Compound	Symmetry	Functional	Remark	Mixing enthalpy with respect to Fm3̄m MgO and Fm3̄m ZnO [meV atom⁻¹]
cubic ordered Mg₀.₇₅Zn₀.₂₅O	Pm3̄m	PBE+D3(BJ)	doubtful: it includes the strain energy of another functional's geometry	-3.162
tetragonal ordered Mg₀.₅Zn₀.₅O	P4/mmm	revPBE	-	-5.777
MgZn3O4	Pm-3m	HSE06	doubtful: it includes the strain energy of another functional's geometry	-2.374